1. K₂GeTe₅ in #140: r2SCAN+rVV10 volume 33.4 Å³ per atom
2. OsZr₈Hf₇O₃₂ in #1: r2SCAN meta-GGA shear modulus 103 GPa, Young's modulus 262 GPa
3. KSrBiHfO6 in F-43m, (110) surface: r2SCAN meta-GGA ionization potential 6.57 eV
4. GaCoFe₃ in #166, (101̄0) surface: r2SCAN meta-GGA work function 4.15 eV
5. La3CuO in Cmcm, (010) surface: r2SCAN meta-GGA (remark: on (010), next to La) energy of H2's fragments side by side in r2SCAN -1.66 eV
6. rock-salt LiCl in Fm-3m: r2SCAN meta-GGA computed band gap 7.29 eV [experiment: band gap 9.4 eV (NaCl structure)]
7. TaLi₆RbO₆ in #166: r2SCAN meta-GGA computed band gap 4.98 eV
8. Li₂GeTeO₆ in #146: r2SCAN meta-GGA density 4.96 g/cm³, energy above competing phases -19 meV/atom, cohesive energy 4.38 eV/atom
9. pseudowollastonite-type strontium metasilicate: r2SCANh computed band gap 6.21 eV
10. SnIrLa₃ in #62, (101) surface: r2SCAN meta-GGA surface energy 0.75 J/m²
11. Mo₄Lu₂O₁₅ in #14: r2SCAN+U (remark: the magnetic order is undecided) net moment 0.00 μB per atom
12. CuTiHf in #129, (001) surface: r2SCAN meta-GGA adsorption energy of H by r2SCAN -0.94 eV, adsorption energy of S by r2SCAN -4.51 eV, adsorption energy of H less that of S by r2SCAN 3.57 eV
13. Mn3MoS6 in P-1, (-213) surface: RPBE adsorption energy of CO by RPBE -0.50 eV
14. Mo₂In₁₈SeO₃₆ in #147: HSE06 hybrid DFT energy of formation -1.55 eV per atom
15. LaCoGeN in P4/nmm, (001) surface: RPBE adsorption energy of H by RPBE -0.21 eV
16. Ga₄Co₂V in #166, (011̄5) surface: r2SCAN meta-GGA (remark: on (01−15), next to Co) barrier to splitting gaseous CH4 in r2SCAN 1.02 eV, transition-state energy for splitting CH4 in r2SCAN 1.02 eV
17. ZnTeO₄ in #13: HSE06 hybrid DFT computed least direct gap 3.03 eV
18. Al₂V₃C in #213: r2SCAN meta-GGA bulk modulus 200 GPa
19. ZnIn2SnSb4 in I-42m, interstitial Na: the study of a defect (r2SCAN, against HSE06's band edges) defect's formation energy in mid-gap, under the growth that favours it 0.39 eV, interstitial's formation energy in mid-gap, from its element -0.48 eV
20. MgTe₂O₅ in #60: r2SCAN+rVV10 (remark: with most of the surface rearranged) elongation of the equilibrium shape 1.08, flatness of the equilibrium shape 1.39, share of the equilibrium shape on its main form of face 57 %, mean surface energy of the equilibrium shape 0.63 J/m², formation energy of a 5 nm particle -1.580 eV per atom, sphericity of the equilibrium shape 0.911
21. InZr₂N in #194: r2SCAN meta-GGA net moment 0.00 μB per atom
22. Nb₃Si₂ in #127: r2SCAN+rVV10 bulk modulus 206 GPa
23. digadolinium carbide in #166: r2SCAN+rVV10 density 7.80 g/cm³, energy above competing phases -106 meV/atom, cohesive energy 5.77 eV/atom, states at Fermi level 0.37 per eV per atom
24. TiV2 in I4/mmm, (110) surface, slab: large: the study of adsorption in BEEF-vdW (on RPBE's structures) spread of the adsorption energy of CO over BEEF-vdW's ensemble 0.20 eV
25. AgCuZnGeTe4 in I-4: r2SCAN meta-GGA electronic permittivity by r2SCAN 12.95
26. Ti₄CoS₈ in #12, (201̄) surface: RPBE adsorption energy of H by RPBE 0.45 eV, adsorption energy of Cl by RPBE -0.87 eV, adsorption energy of H less that of Cl by RPBE 1.31 eV
27. ScGe in Cmcm: r2SCAN with the RPA's correction mean energy of a set of vacancies with the RPA's correction 1.81 eV
28. Fe5Al6 in I4/mmm, (001) surface: r2SCAN meta-GGA surface energy 1.47 J/m²
29. InPrS₂ in #166: r2SCAN+rVV10 bulk modulus 44 GPa
30. Pt2Ge in I4/mmm, (001) surface, slab: large: RPBE adsorption energy of OH by RPBE -0.12 eV, adsorption energy of OOH by RPBE 3.39 eV, adsorption energy of OH less that of OOH by RPBE -3.506 eV
31. cubic BTO, (211) surface: band alignment in G0W0 (on r2SCAN's bands) (remark: the crystal distorts in a learned potential) ionisation energy by G0W0 6.82 eV, electron affinity by G0W0 3.49 eV, barrier for holes from rutile TiO2 by G0W0 -1.35 eV, limiting barrier from rutile TiO2 by G0W0 -1.35 eV, barrier for electrons from rutile TiO2 by G0W0 at the most stable face 1.30 eV [experiment: BaTiO3 (P4mm): electron affinity 3.82 eV]
32. Sn₄GeTe₄Se in #160, (101̄4) surface: r2SCAN+rVV10 (remark: a learned potential puts a cut that couldn't be used 0.05 J/m² lower) semilocal electron affinity 3.93 eV, semilocal ionisation energy 4.12 eV